DFT results

We ran MACE-MPA-0 (machine-learned potential) on monoclinic SnSi5 (#10) and found that its bulk modulus is 77 GPa.